DFT results

1. Na2O (P63mc): AFQMC cohesive energy per atom 2.945 eV atom⁻¹; vs expt.: Na2O (Fm-3m): cohesive energy = 210.8 kcal/mol (atomization energy per formula unit)
2. BaAs (P-6m2): AFQMC cohesive energy per atom 3.618 eV atom⁻¹
3. orthorhombic CHN (Imm2): AFQMC cohesive energy per atom 4.650 eV atom⁻¹
4. Si (C2/m): AFQMC cohesive energy per atom 4.675 eV atom⁻¹; vs expt.: Si (Fd-3m): cohesive energy = 4.63 eV per atom (experimental)
5. CO2 (P42/mnm), starting from the P41212 structure: AFQMC cohesive energy per atom 5.692 eV atom⁻¹
6. Cs2MgH4 (I4/mmm): AFQMC cohesive energy per atom 2.128 eV atom⁻¹